Calculated properties

Ti6CN5 in No. 12, -3% biaxial strain in the (001) plane by DFT-PBE → lattice constant a 9.246 angstrom, lattice constant b 4.128 angstrom, c-axis lattice parameter 6.127 angstrom, density ρ 5.514 g/cm^3, average nearest-neighbor distance ⟨d_NN⟩ 2.064 angstrom, shortest bond length from N to its first coordination sphere 2.064 angstrom
Ge2SbGaTe5 in No. 156, +3% biaxial strain in the (0001) plane by rev-vdW-DF2 → lattice constant a 4.321 angstrom, c-axis lattice parameter 16.09 angstrom, density ρ 6.223 g/cm^3, average nearest-neighbor distance ⟨d_NN⟩ 2.958 angstrom, shortest bond length from Ge to its first coordination sphere 2.966 angstrom, largest Ge–ligand distance in the first coordination shell 3.015 angstrom